| Formula | Symmetry | Case | Method | Remark | Result |
|---|---|---|---|---|---|
| 3C-SiC | - | Mg dopant on a Si site, charge -2, no free-carrier scattering, 1e20 defects/cm³ | r2SCAN + T-matrix and Boltzmann transport | this method missed its lab check on dopants that give free carriers | mean phonon-defect scattering rate at 2 THz (mass perturbation only) 0.0012 ns⁻¹; mean phonon-defect scattering rate at 3 THz (mass perturbation only) 0.0064 ns⁻¹; mean phonon-defect scattering rate at 4 THz (mass perturbation only) 0.022 ns⁻¹; mean phonon-defect scattering rate at 6 THz (mass perturbation only) 0.14 ns⁻¹; mean phonon-defect scattering rate at 8 THz (mass perturbation only) 0.76 ns⁻¹; mean phonon-defect scattering rate at 12 THz (mass perturbation only) 4.9 ns⁻¹ |
| alpha-Ga2O3 | R-3c, #167 | H dopant on an O site, charge +1, no free-carrier scattering, 1e20 defects/cm³ | HSE06 (partly with r2SCAN force constants) + T-matrix and Boltzmann transport | the same calculation in r2SCAN missed its lab check on dopants that give free carriers | mean phonon-defect scattering rate at 1.5 THz (mass perturbation only) 0.0097 ns⁻¹; mean phonon-defect scattering rate at 2 THz (mass perturbation only) 0.028 ns⁻¹; mean phonon-defect scattering rate at 3 THz (mass perturbation only) 0.12 ns⁻¹; mean phonon-defect scattering rate at 4 THz (mass perturbation only) 0.25 ns⁻¹; mean phonon-defect scattering rate at 6 THz (mass perturbation only) 0.19 ns⁻¹; mean phonon-defect scattering rate at 8 THz (mass perturbation only) 1.4 ns⁻¹ |